RPBE run on S adatom on Al(100) (remark: not checked against measurements) finished: adsorption energy from the free atom (negative if bound) = -4.481 eV
HSE06 hybrid DFT run on bixbyite yttria, fluorine–nitrogen defect pair (FO–NO), charge -1, spin 1/2, about C1 symmetry, nucleus: F with 4 Y at 2.30 to 2.46 Å, part of the defect, 2.32 Å from the atom with the most spin (remark: this charge is never the stable one) finished: net spin on the atom (in its Voronoi cell) = 0.096 electrons, net s spin on the atom (in its PAW sphere) = 0.002 electrons, net p spin on the atom (in its PAW sphere) = 0.011 electrons
rev-vdW-DF2 run on Si2H6* dissociation to SiH3SiH2* and H* on CH3-precovered (10.3 nm⁻²), Si-terminated C54-TiSi2(111), 1.36 nm² cell (remark: this method missed its lab check on clean surfaces' barriers; the layer has a lower arrangement that the search missed; the surface itself rearranges; counts from the reactant's rearranged layer; may include a further rebuilding of the surface; the barrier may be too low, as DFT didn't follow the whole path) finished: energy of the transition state relative to the gas-phase reactant = 2.04 eV
r²SCAN on HSE06 geometries run on wurtzite ZnO (P63mc), Cu on Zn's site next to Mg on Zn's site, charge +1, spin 1, about C1 symmetry, nucleus: Zn with 4 O at 1.95 to 2.04 Å, 3.29 Å from the atom with the most spin finished: quadrupole coupling eQVzz/h of ⁶⁷Zn = 9.89 MHz, net spin on the atom (in its Voronoi cell) = 0.007 electrons
r²SCAN on r²SCAN+rVV10 geometries run on a free-standing (010) film of 6 cation layers cut from polar orthorhombic (Pca21) HfO2, polar axis c, 2×1 cell, bare, doped with 1 Si for Hf per 53 Å² cell, dopants in the second cation layer at the face with the higher vacuum level before doping (remark: not checked against measurements) finished: solution energy (taking up α-cristobalite and giving off monoclinic HfO2) = 0.707 eV per Si, change on doping in the vacuum-level step (face with the higher vacuum level before doping minus face with the lower vacuum level before doping) = -0.27 eV
r2SCAN meta-GGA run on β-gallium(III) oxide, carbon–nitrogen defect pair (CO–NO), charge +1, at a 3-fold site of O, C1 symmetry, atom: the defect's C, with 1 N and 2 Ga as neighbours finished: single-atom (Einstein) wavenumber (stiffest axis, with all other atoms held) = 1128 cm-1, single-atom (Einstein) wavenumber (middle axis, with all other atoms held) = 758 cm-1, single-atom (Einstein) wavenumber (softest axis, with all other atoms held) = 476 cm-1
binary-encounter-Bethe (BEB) theory on G0W0 levels//ωB97X-D3(BJ) run on gaseous Mn(OH)(CO)3, name: tricarbonyl(hydroxo)manganese (remark: not checked against measurements) finished: peak total electron-impact ionization cross section = 15.0 Å², electron energy at the peak of the ionization cross section = 97 eV
r²SCAN+rVV10 run on perovskite SrTiO3 with 2 Pb for Sr in 8 formula units, one quasi-random cell, stress-free, space group Pm (remark: not checked against measurements) finished: share of O in the valence band edge = 0.98, share of Ti in the conduction band edge = 0.94
transition-state theory on r²SCAN+rVV10 run on (010) YF3 surface, ligand transfer F* + Si(CH3)4 → CH3* + SiF(CH3)3, which hands CH3 to a top Y atom (originally bonded to 8 F), 1.66 nm² cell (remark: this method missed its lab check on barriers) finished: log10 of the rate of crossing the barrier in s⁻¹ (from the gas at 1 Torr, per free site, 150 °C) = -22.0, log10 of the rate of crossing the barrier in s⁻¹ (from the gas at 1 Torr, per free site, 250 °C) = -17.7, log10 of the rate of crossing the barrier in s⁻¹ (from the gas at 1 Torr, per free site, 350 °C) = -14.8, log10 of the rate constant of crossing the barrier in s⁻¹ (from the adsorbed state, 150 °C) = -15.5, log10 of the rate constant of crossing the barrier in s⁻¹ (from the adsorbed state, 250 °C) = -10.4, log10 of the rate constant of crossing the barrier in s⁻¹ (from the adsorbed state, 350 °C) = -6.9
DFT (PBEsol) run on niobium at the coincidence-lattice interface of rhodium (111) with the (0001) face of β-phase Si3N4, one solute atom per 1.56 nm², matched at 25:3 surface cells, rotated by 30°, Si3N4 strained by 2% and 2% (remark: the same calculation in r2SCAN missed its lab check; an idealized interface, with no sites tried inside the Si3N4; the fracture surfaces are metastable) finished: Rice-Wang change in the work of separation per solute atom (negative if embrittling) (solute on the Rh fracture surface) = 0.10 eV
PBEsol (partly with r²SCAN force constants) + T-matrix run on wurtzite AlN (P63mc), Ce on Al's site, neutral, 1 unpaired electron (remark: not checked against measurements; leaves out scattering by the defect's spin or reorientation; sensitive to a small gap between the defect's levels) finished: lowest resonant phonon-scattering frequency (sharp or broad, from the scattering phase shifts) = 3.0 THz
HSE06 hybrid DFT run on Hf substituting for In near the a-HfO2/a-In3GaZn2O8 interface, 3.1 Å into the amorphous In3GaZn2O8 from interface 1, at a site bonded to 5 O (remark: one site in one model; shallow levels aren't counted) finished: stable charge across the gap of amorphous In3GaZn2O8 = 1 e
r²SCAN+rVV10 run on Al-doped antipolar Pbca ZrO2 (Al on 6.25% of cation sites, compensating vacancies on 1.56% of O sites) with the dopants filling adjacent cation planes normal to the polar-phase c axis one after another, stress-free, Zr30Al2O63 cell finished: effective coordination number of Al = 5.3, mean bond length of Al = 1.941 Å, effective coordination number of Zr = 6.8, mean bond length of Zr = 2.145 Å, effective coordination number of O = 3.4, mean bond length of O = 2.128 Å
PW6B95-D3(BJ)//ωB97X-D3(BJ) run on initial complex formed between Rh(OH)2F4 and H2O in the gas phase before protolytic cleavage to Rh(OH)3F3 and HF, quartet (remark: not checked against measurements) finished: enthalpy at 298 K relative to the separated reactants = -50.6 kJ/mol
r2SCAN meta-GGA run on non-crystalline In–Ga–Zn oxide with [In]:[Ga]:[Zn] = 2:1:1, O atom (bonded to 1 In and 3 Zn; to 1 In and 4 Zn without the defect; 3.17 Å from the defect) at an O vacancy holding one H (charge -1; as H on metal; the missing O was bonded to 2 In and 1 Ga; nearest metals In at 2.0 Å, In at 2.1 Å, Ga at 2.1 Å, Zn at 2.7 Å and Zn at 3.2 Å) (remark: such values missed their lab check; a learned potential made the glass; it may ionize in a larger cell; metals trap two of the electrons, and in HSE06 such forms are almost never as stable as charge +1) finished: quadrupole coupling C_Q of ¹⁷O = 1.61 MHz, field-gradient asymmetry η = 0.32
r2SCAN meta-GGA run on non-crystalline In–Ga–Zn oxide with [In]:[Ga]:[Zn] = 2:1:2, In atom (bonded to 5 O; 3.93 Å from the defect) at an O vacancy holding one H (charge -1; as H on metal; the missing O was bonded to 1 In, 1 Ga and 1 Zn; nearest metals Ga at 1.5 Å, Zn at 1.9 Å, In at 2.0 Å, Zn at 3.4 Å and Zn at 3.7 Å) (remark: such values missed their lab check, which had only other elements; a learned potential made the glass; it may ionize in a larger cell; metals trap two of the electrons, and in HSE06 such forms are almost never as stable as charge +1) finished: quadrupole coupling C_Q of ¹¹⁵In = 79 MHz, field-gradient asymmetry η = 0.72
HSE06 on r²SCAN geometries run on a-GaZnO (Ga:Zn = 1:5), Zn atom (bonded to 3 O and 1 H; to 4 O without the defect; 1.74 Å from the defect) at an O vacancy holding two H (charge 0; as two H on metals; the missing O was bonded to 1 Ga and 3 Zn; nearest metals Ga at 1.6 Å, Zn at 2.1 Å, Zn at 2.2 Å, Zn at 3.0 Å and Zn at 3.5 Å) (remark: such values missed their lab check; a learned potential made the glass; includes a lasting rearrangement of the glass) finished: quadrupole coupling C_Q of ⁶⁷Zn = -18.0 MHz
HSEsol run on α-quartz silica, aluminum–aluminum defect pair (AlSi–AlSi), in its lowest form at each charge (remark: the supercell may bias an open shell's anisotropy; not checked against measurements) finished: lowest principal value of the elastic dipole (positive if it expands the crystal) (charge -1, Fermi level at the valence band top) = 0.3 eV, middle principal value of the elastic dipole (positive if it expands the crystal) (charge -1, Fermi level at the valence band top) = 4.1 eV, highest principal value of the elastic dipole (positive if it expands the crystal) (charge -1, Fermi level at the valence band top) = 6.8 eV
HSE06 hybrid DFT run on Ge substituting for Al near the a-Al2O3/a-InGa3Zn2O8 interface, 0.1 Å into the amorphous InGa3Zn2O8 from interface 1, at a site bonded to 5 O (remark: one site in one model) finished: net spin moment (charge state +1) = 0.00 μB, length of the Ge atom's shortest bond, to O (charge state +1) = 1.764 Å, intrinsic atomic orbital (IAO) charge of the Ge atom (charge state +1) = 1.59 e
ωB97M-V/SMD//B3LYP-D4 run on Si–O bond scission in Si(OH)F2-OSiH3, a molecular model of SiO2, via acidic hydrolysis with H3O⁺ in water, 6 further explicit waters, etchant at 1 mol/L, associative path (remark: this method missed its lab check; in ωB97M-V/SMD it lies below a neighboring minimum, so is no barrier from that side; probably too high, as the hydronium must stay beside the bond) finished: Gibbs energy of the fourth transition state relative to the separated reactants (Si-O breaks, 25 °C) = 54.8 kJ/mol
r²SCAN molecular dynamics run on initially bare Cu(111), after adding 9.1 Cl per nm², one impact of a neutral 15 eV Ar atom, incident along the normal, aimed at a point 0.1 Å from the highest Cu atom, on a line that passes 1.83 Å from Cl 1.6 Å above the top and 1.97 Å from Cl 1.6 Å above the top, slab at 0 K (remark: the adsorbed layer starts crowded, so much of this may come from its strain's release; one trajectory, not a mean) finished: kinetic energy of the atoms that stay (at the run's end, after 374 fs) = 3.82 eV, gain in potential energy (at the run's end, after 374 fs) = 4.26 eV, energy carried off by the damping that stands for the surrounding solid (at the run's end, after 374 fs) = 6.51 eV
PBE0-D3(BJ)//ωB97X-D3(BJ) run on intermediate complex in the gas-phase protolytic reaction between PtF6 and HCl forming PtClF5 and HF, triplet, whose only reacting bonds are the old Pt-F and the new H-F (remark: not checked against measurements; strong spin-orbit coupling is left out) finished: enthalpy at 298 K relative to the separated reactants = -60.3 kJ/mol
optB88-vdW on rev-vdW-DF2 geometries run on bare rutile TiO2(110), ordered monolayer of the carboxylic acid C7H5F9O2 (R-COOH → RCOO* + H*, R = 1H,1H,2H,2H-perfluorohexyl, H* on a surface anion), 3.49 molecules per nm², 2 per cell (remark: this kind of calculation missed its lab check; sensitive to the slab's thickness; such changes were mostly too negative; protons moved, so the layer isn't quite the equation's product) finished: change in work function on coating (the step in the vacuum level, with no band bending) = 0.21 eV
HSE06 hybrid DFT run on cubic boron nitride, migration of the gold interstitial, path: the lowest for long-range travel, charge +1 (remark: not checked against measurements) finished: lowest principal value of the saddle's elastic dipole less the ground state's orientation average (positive if it expands the crystal) = -22.7 eV, middle principal value of the saddle's elastic dipole less the ground state's orientation average (positive if it expands the crystal) = 7.6 eV, highest principal value of the saddle's elastic dipole less the ground state's orientation average (positive if it expands the crystal) = 34.5 eV